{"compound": "MoSi2", "space_group": "I4/mmm", "system": "Mg on Si's site", "method": "r2SCAN", "remark": "not checked against measurements; may not be converged with the cell's size", "solution energy of Mg relative to bulk Mg and bulk Si [eV]": 1.26}
{"compound": "single interstitial Co atom in a-ZrSiO4", "system": "charge -1, Fermi level at mid-gap, mean over cells' lowest sites", "method": "DD-PBE0 on r²SCAN geometries", "remark": "not checked against measurements; a learned potential made the glass; an electronic state is unsure; this method may prefer other sites", "incorporation energy relative to an isolated Co atom [eV]": 1.14}
{"compound": "Ni3Si", "space_group": "Pm-3m", "system": "W on Ni's site", "method": "RPBE on r²SCAN geometries", "remark": "not checked against measurements", "solution energy of W relative to bulk W and bulk Ni [eV]": 1.67}
{"compound": "an extra W atom in amorphous Si2N2O", "system": "charge 0, mean over cells' lowest sites", "method": "r2SCAN", "remark": "not checked against measurements; a learned potential made the glass; the guest binds to a flaw of the glass in some cells", "solution energy with respect to elemental bulk W [eV]": 3.58, "incorporation energy relative to an isolated W atom [eV]": -4.35}
{"compound": "PtAl2", "space_group": "Fm-3m", "system": "Re on Pt's site, rich limits set by the pure elements or spontaneous vacancies, ignoring other compounds", "method": "r2SCAN", "remark": "not checked against measurements", "Re impurity formation energy in the Pt-rich limit, referenced to bulk Re [eV]": 3.70, "Re impurity formation energy in the Al-rich limit, referenced to bulk Re [eV]": 0.80}
{"compound": "cubic gold dialuminide", "space_group": "Fm-3m", "system": "Pd atom occupying an Au lattice site (Pd_Au), rich limits set by the pure elements or spontaneous vacancies, ignoring other compounds", "method": "RPBE on r²SCAN geometries", "remark": "not checked against measurements", "Pd impurity formation energy in the Au-rich limit, referenced to bulk Pd [eV]": -0.66, "Pd impurity formation energy in the Al-rich limit, referenced to bulk Pd [eV]": -1.91}
{"compound": "NiSi2", "space_group": "Fm-3m", "system": "interstitial Ir", "method": "optB86b-vdW on r²SCAN geometries", "remark": "not checked against measurements; it pushes an atom of Ni off its site", "Ir defect formation energy (reference: elemental bulk Ir) [eV]": 0.23}
{"compound": "amorphous-phase Y2O3", "system": "one He atom, at one cell's lowest site, centred 2.43 Å from the nearest atom of the undisturbed glass, closest contact He to Y 2.46 Å", "method": "r²SCAN on r²SCAN+rVV10 geometries", "remark": "not checked against measurements; a learned potential made the glass", "solution energy (relative to the free gas, negative if bound) [eV]": 0.21}
{"compound": "one excess Sr atom in hydrogenated a-Si with 10% H", "system": "charge 0, mean over cells' lowest sites", "method": "r2SCAN", "remark": "not checked against measurements; a learned potential made the glass; the glass settled further in some cells", "solution energy with respect to elemental bulk Sr [eV]": -1.87, "incorporation energy relative to an isolated Sr atom [eV]": -3.70}
{"compound": "orthorhombic titanium disilicide", "space_group": "Cmcm", "system": "Be atom occupying a Si lattice site (Be_Si), the lowest of the inequivalent sites, rich limits set by the pure elements or spontaneous vacancies, ignoring other compounds", "method": "PBEsol on r²SCAN geometries", "remark": "not checked against measurements", "Be impurity formation energy in the Ti-rich limit, referenced to bulk Be [eV]": -0.87, "Be impurity formation energy in the Si-rich limit, referenced to bulk Be [eV]": 0.14}
{"compound": "single interstitial Co atom in a-ZrO2", "system": "charge +1, Fermi level at mid-gap, mean over cells' lowest sites", "method": "HSE06 on r²SCAN geometries", "remark": "not checked against measurements; a learned potential made the glass", "incorporation energy relative to an isolated Co atom [eV]": -3.59}
{"compound": "Ni2Si", "space_group": "Pnma", "system": "interstitial Ru", "method": "PBEsol on r²SCAN geometries", "remark": "not checked against measurements; it pushes an atom of Ni off its site", "Ru defect formation energy (reference: elemental bulk Ru) [eV]": 3.25}
{"compound": "tetragonal ditungsten nitride", "space_group": "I41/amd", "system": "Fe atom occupying a W lattice site (Fe_W)", "method": "RPBE on r²SCAN geometries", "remark": "not checked against measurements; the host's order may not be its lowest", "solution energy of Fe relative to bulk Fe and bulk W [eV]": -0.41}
{"compound": "cubic gold", "space_group": "Fm-3m", "system": "substitutional Fe dopant (Fe_Au)", "method": "optB86b-vdW on r²SCAN geometries", "remark": "not checked against measurements", "Fe defect formation energy (reference: elemental bulk Fe) [eV]": 0.59}
{"compound": "single interstitial Nb atom in a-Zr41Si11N48", "system": "relaxed from the largest voids, mean over sites", "method": "r2SCAN", "remark": "not checked against measurements; a learned potential made the glass; an estimate, as the glass settled further at some sites; the glass settled further at some sites", "solution energy with respect to elemental bulk Nb [eV]": 0.45}
{"compound": "interstitial Co in a-SiCN:H with 21 at.% H", "system": "charge +1, Fermi level at mid-gap, mean over cells' lowest sites", "method": "r²SCAN+rVV10 on r²SCAN geometries", "remark": "not checked against measurements; the glass is a bond-switching model; the guest binds to a flaw of the glass in some cells; the glass settled further in some cells", "solution energy with respect to elemental bulk Co [eV]": 0.83, "incorporation energy relative to an isolated Co atom [eV]": -4.07}
{"compound": "amorphous-phase GeS2", "system": "one Kr atom, at one cell's lowest site, centred 3.81 Å from the nearest atom of the undisturbed glass, closest contact Kr to S 3.82 Å", "method": "r²SCAN+rVV10", "remark": "not checked against measurements; a learned potential made the glass", "solution energy (relative to the free gas, negative if bound) [eV]": -0.31, "ZPE correction to the solution energy [eV]": 0.01}
{"compound": "an extra Fe atom in amorphous Al2O3", "system": "charge +2, Fermi level at mid-gap, mean over cells' lowest sites", "method": "r2SCAN", "remark": "not checked against measurements; a learned potential made the glass; the glass settled further in some cells", "solution energy with respect to elemental bulk Fe [eV]": 1.13, "incorporation energy relative to an isolated Fe atom [eV]": -3.49}
{"compound": "orthorhombic rhodium monosilicide", "space_group": "Pnma", "system": "Cu atom occupying a Si lattice site (Cu_Si)", "method": "optB86b-vdW on r²SCAN geometries", "remark": "not checked against measurements", "solution energy of Cu relative to bulk Cu and bulk Si [eV]": 2.38}
{"compound": "extra W atom in hydrogenated amorphous silicon carbide (SiC:H) with 42% H", "system": "charge +3, Fermi level at mid-gap, mean over cells' lowest sites", "method": "HSE06 on r²SCAN geometries", "remark": "not checked against measurements; the glass is a bond-switching model; charge or spin leaves the guest in some cells", "incorporation energy relative to an isolated W atom [eV]": 0.58}
{"compound": "hexagonal Ti2AlN", "space_group": "P63/mmc", "system": "Nb atom occupying an Al lattice site (Nb_Al)", "method": "RPBE on r²SCAN geometries", "remark": "not checked against measurements", "solution energy of Nb relative to bulk Nb and bulk Al [eV]": 1.20}
{"compound": "trigonal ditantalum carbide", "space_group": "P-3m1", "system": "O interstitial (O_i), most stable site, O next to 4 Ta, O taken from H2O with release of H2", "method": "r2SCAN", "remark": "not checked against measurements", "solution energy without ZPE correction [eV]": 0.20, "solution energy E_sol including zero-point energy [eV]": 0.02}
{"compound": "tetragonal Nb4N3", "space_group": "I4/mmm", "system": "Mo atom occupying a Nb lattice site (Mo_Nb), the lowest of the inequivalent sites", "method": "r2SCAN", "remark": "not checked against measurements", "solution energy of Mo relative to bulk Mo and bulk Nb [eV]": 1.18}
{"compound": "single interstitial Mo atom in a-TeO2", "system": "charge 0, mean over cells' lowest sites", "method": "HSE06 on r²SCAN geometries", "remark": "not checked against measurements; a learned potential made the glass", "incorporation energy relative to an isolated Mo atom [eV]": -6.60}